## P4/mbm KAlF4(001) on Fm-3m ZrO2(110)
r2SCAN+rVV10 with HSE06 band edges results
valence offset (film less substrate): -3.76 eV
conduction offset (film less substrate): 0.94 eV

## silver indium telluride (001) (I4̄2d)/indium antimonide (100) (F4̄3m) interface, coincidence cell 2
hybrid DFT (HSE06) results
remark: not checked against measurements
valence offset (film less substrate): -0.13 eV
conduction offset (film less substrate): 0.59 eV

## R-3c AlF3(10-14) on Fm-3m PbS(110)
r2SCAN+rVV10 with HSE06 band edges results
valence offset (film less substrate): -6.88 eV

## Pnna BiNbO4(010) on Cm ScAl3N4(010) [wurtzite (11-20)]
r2SCAN+rVV10 with HSE06 band edges results
valence offset (film less substrate): -1.40 eV
conduction offset (film less substrate): -2.30 eV

## SrMg₂As₂ (101̄1) (P3̄m1)/barium molybdate (101) (I4₁/a) interface
r2SCAN+rVV10 with HSE06 band edges results
valence offset (film less substrate): 3.83 eV
conduction offset (film less substrate): 0.17 eV

## germanium telluride (112̄0) (R3m)/LaSb₅O₁₂ (101̄4) (R3̄m) interface
r2SCAN+rVV10 with HSE06 band edges results
valence offset (film less substrate): 3.42 eV
conduction offset (film less substrate): -0.58 eV

## yttrium oxide (110) (Ia3̄)/copper(I) chloride (110) (F4̄3m) interface
r2SCAN+rVV10 with HSE06 band edges results
valence offset (film less substrate): -2.42 eV
conduction offset (film less substrate): 0.89 eV

## ceria (110) (Fm3̄m)/antimony trisulfide (100) (Pnma) interface
r2SCAN+rVV10 with HSE06 band edges results
valence offset (film less substrate): -1.84 eV
conduction offset (film less substrate): -0.15 eV